[DFT (r2SCAN)] amorphous InGaZnO4 of low density (5.53 g/cm³), O atom (bonded to 2 In and 1 Zn; 1.98 Å from the defect) at an O vacancy holding two H (charge +2; as one H on metal and a hydroxyl; the missing O was bonded to 4 In; nearest metals In at 2.3 Å, In at 2.3 Å, In at 2.3 Å, In at 2.6 Å and Ga at 3.6 Å) (remark: such values missed their lab check; a learned potential made the glass): quadrupole coupling C_Q of ¹⁷O = -5.26 MHz, field-gradient asymmetry η = 0.73